DFT results

crystal & space group & case & method & remark & result \\
\hline
ZrN & #225 & free-standing (100) slab, 0.23 nm thick,, 1 atom thick, at 300 K, current in the [001] direction & r²SCAN & not checked against measurements; magnetic here, unlike the bulk, perhaps spuriously; functionals differ widely on its moments; another spin state competes & ballistic electrical conductance per unit transverse length 2.00 G₀/nm; Sharvin conductance per unit area 0.676 ×10¹⁵ S/m²; ballistic conductance per unit area relative to bulk 0.644; σ/σ$_{bulk}$ (same constant τ) 0.389; relative contribution of the majority spin channel to the total ballistic conductance 77 % \\
PtAl & P213 & free-standing 4.88 nm thick (100) film, 40 atomic layers, both faces Al/Pt-terminated and cut 0.92 Å above the next Al/Pt layer, 300 K, current along the more conductive in-plane <100> axis & PBEsol on rescaled r2SCAN geometries & not checked against measurements & ballistic conductance per unit width at E − E$_{F}$ = -0.2 eV 19.6 G₀/nm; ballistic conductance per unit width at E − E$_{F}$ = -0.1 eV 14.4 G₀/nm; ballistic conductance per unit width at E − E$_{F}$ = +0.1 eV 10.5 G₀/nm; ballistic conductance per unit width at E − E$_{F}$ = +0.2 eV 11.5 G₀/nm \\
Al$_{3}$Zr & #139 & free-standing (101) slab, 0.44 nm thick,, D0₂₃, 9 atomic layers, symmetric Al termination, cleaved 0.49 Å above the next Al plane, 300 K, transport along [1$\bar{1}$$\bar{1}$] & PBEsol + non-self-consistent spin-orbit coupling on rescaled r2SCAN geometries & not checked against measurements; the relaxation wasn't fully converged; functionals differ widely on its moments & ballistic conductance per unit width at E − E$_{F}$ = -0.2 eV 2.76 G₀/nm; ballistic conductance per unit width at E − E$_{F}$ = -0.1 eV 3.08 G₀/nm; ballistic conductance per unit width at E − E$_{F}$ = +0.1 eV 2.72 G₀/nm; ballistic conductance per unit width at E − E$_{F}$ = +0.2 eV 2.90 G₀/nm \\
CoSi$_{2}$ & #225 & free-standing (110) slab, 1.13 nm thick,, 6 atomic layers thick, top surface covered by an ordered chlorine overlayer at 5 atoms nm⁻², T = 300 K, current ∥ [001] & PBEsol on rescaled r2SCAN geometries & not checked against measurements & ballistic electrical conductance per unit transverse length 4.96 G₀/nm; Sharvin conductance per unit area 0.341 ×10¹⁵ S/m²; ballistic conductance per unit area relative to bulk 0.423; σ/σ$_{bulk}$ (same constant τ) 0.190; ballistic conductance normalized to the clean-film value in the same crystallographic direction 0.891 \\
TaAs & #109 & free-standing (001) slab, 4.1 nm thick,, asymmetric slab of 28 atomic layers, Ta-terminated top surface, 300 K, transport along the higher-conductivity in-plane <100> direction & r²SCAN & not checked against measurements; the relaxation wasn't fully converged; magnetic here, unlike the bulk, perhaps spuriously; its moments are unsure & ballistic conductance per unit width at E − E$_{F}$ = -0.2 eV 12.2 G₀/nm; ballistic conductance per unit width at E − E$_{F}$ = -0.1 eV 9.83 G₀/nm; ballistic conductance per unit width at E − E$_{F}$ = +0.1 eV 5.39 G₀/nm; ballistic conductance per unit width at E − E$_{F}$ = +0.2 eV 5.78 G₀/nm \\
ZrSi$_{2}$ & #63 & free-standing (010) slab, 1.73 nm thick,, atomic layers: 11, termination: Si on Zr (both faces), unrelaxed first interlayer spacing: 2.14 Å, temperature: 300 K, current direction: [100] & PBEsol + non-self-consistent spin-orbit coupling on rescaled r2SCAN geometries & not checked against measurements & ballistic electrical conductance per unit transverse length 11.6 G₀/nm; Sharvin conductance per unit area 0.522 ×10¹⁵ S/m²; ballistic conductance per unit area relative to bulk 1.54; σ/σ$_{bulk}$ (same constant τ) 1.20 \\
PdSi & #62 & free-standing (100) slab, 0.56 nm thick,, atomic layers: 8, termination: Si on Pd (both faces), unrelaxed first interlayer spacing: 0.97 Å, temperature: 300 K, current direction: [001] & PBEsol on rescaled r2SCAN geometries & not checked against measurements & ballistic conductance per unit width at E − E$_{F}$ = -0.2 eV 4.31 G₀/nm; ballistic conductance per unit width at E − E$_{F}$ = -0.1 eV 3.61 G₀/nm; ballistic conductance per unit width at E − E$_{F}$ = +0.1 eV 2.34 G₀/nm; ballistic conductance per unit width at E − E$_{F}$ = +0.2 eV 2.36 G₀/nm \\
CuAl$_{2}$ & #140 & free-standing (101) slab, 1.12 nm thick,, 18 atomic layers, Al termination top and bottom, bulk-truncated d$_{12}$(Al–Cu) = 0.34 Å, ordered O adatoms (4.3 nm⁻²) on the top face only, 300 K, I ∥ [1$\bar{1}$$\bar{1}$] & PBEsol on rescaled r2SCAN geometries & not checked against measurements & ballistic conductance per unit width at E − E$_{F}$ = -0.2 eV 6.83 G₀/nm; ballistic conductance per unit width at E − E$_{F}$ = -0.1 eV 6.78 G₀/nm; ballistic conductance per unit width at E − E$_{F}$ = +0.1 eV 6.88 G₀/nm; ballistic conductance per unit width at E − E$_{F}$ = +0.2 eV 6.30 G₀/nm \\
CoSi & P213 & free-standing 1.75 nm thick (100) film, 32 atomic layers, both faces Co/Si-terminated and cut 0.87 Å above the next Co/Si layer, with 5.2 F atoms/nm² adsorbed in an ordered layer on the top face, 300 K, current along the more conductive in-plane <100> axis & PBEsol on rescaled r2SCAN geometries & not checked against measurements; functionals differ widely on its moments & ballistic electrical conductance per unit transverse length 4.85 G₀/nm; Sharvin conductance per unit area 0.214 ×10¹⁵ S/m²; ballistic conductance per unit area relative to bulk 2.83; σ/σ$_{bulk}$ (same constant τ) 2.01; ballistic conductance normalized to the clean-film value in the same crystallographic direction 0.851 \\
Ni & #225 & free-standing (111) slab, 0.4 nm thick,, number of atomic layers: 2, T: 300 K, transport axis: [10$\bar{1}$] & r2SCAN on rescaled PBEsol geometries & not checked against measurements & ballistic electrical conductance per unit transverse length 8.26 G₀/nm; Sharvin conductance per unit area 1.59 ×10¹⁵ S/m²; ballistic conductance per unit area relative to bulk 0.939; σ/σ$_{bulk}$ (same constant τ) 1.04; relative contribution of the majority spin channel to the total ballistic conductance 38 % \\
TaN & Fm-3m & free-standing 0.38 nm thick (111) film, 3 atomic layers, both faces Ta-terminated, 300 K, current along [1-21] & PBEsol + non-self-consistent spin-orbit coupling on rescaled r2SCAN geometries & not checked against measurements & ballistic conductance per unit width at E − E$_{F}$ = -0.2 eV 4.86 G₀/nm; ballistic conductance per unit width at E − E$_{F}$ = -0.1 eV 5.00 G₀/nm; ballistic conductance per unit width at E − E$_{F}$ = +0.1 eV 5.47 G₀/nm; ballistic conductance per unit width at E − E$_{F}$ = +0.2 eV 5.63 G₀/nm \\
TaSi$_{2}$ & #180 & free-standing (0001) slab, 0.66 nm thick,, number of atomic layers: 3, T: 300 K, transport axis: [11$\bar{2}$0] & PBEsol + non-self-consistent spin-orbit coupling on rescaled r2SCAN geometries & not checked against measurements & ballistic conductance per unit width at E − E$_{F}$ = -0.2 eV 5.91 G₀/nm; ballistic conductance per unit width at E − E$_{F}$ = -0.1 eV 6.20 G₀/nm; ballistic conductance per unit width at E − E$_{F}$ = +0.1 eV 5.25 G₀/nm; ballistic conductance per unit width at E − E$_{F}$ = +0.2 eV 5.05 G₀/nm \\